Task: estimate the transition-state theory on r²SCAN+rVV10 (no better than guessing on published processes) result for the initial uptake of Si2Cl6 after the inhibitor (dimethylamino)trimethylsilane (100 Pa; a full layer wherever it stays) on Si(100)-(2×1), with one H on each dimer atom versus methylated amorphous SiO2 (a model of SiOCH), with 2.8 Si-CH3 and 1.4 OH per nm² (precursor at 10 Pa) (remark: this method missed its lab check on sticking probabilities; first steps on ideal surfaces, not a film's selectivity; one patch of a glass that a learned potential made; the limits are for a further step that takes 1 s or no time; the slab may have a lower form; this approach missed its lab check on selectivity; uptake on SiOCH may be too low).
Answer: lower limit of the log10 uptake rate ratio (H-terminated Si/SiOCH) at 250 °C -4.1, lower limit of the log10 uptake rate ratio (H-terminated Si/SiOCH) at 400 °C -3.0, lower limit of the log10 uptake rate ratio (H-terminated Si/SiOCH) at 550 °C -2.2, upper bound on log10 of the ratio of the uptake rate on H-terminated Si to that on SiOCH at 250 °C -1.0, upper bound on log10 of the ratio of the uptake rate on H-terminated Si to that on SiOCH at 400 °C -0.5 and upper bound on log10 of the ratio of the uptake rate on H-terminated Si to that on SiOCH at 550 °C -0.2